Computed values

* triclinic La₄Pd₃Rh (space group #2), (001)-plane biaxial strain: +1%: PBEsol electronic DOS in a window of about ±0.4 eV centered on the Fermi energy 0.692 states/eV per atom, strain energy per atom 1.258 meV per atom, mean in-plane normal stress in the tension-positive convention 0.836 GPa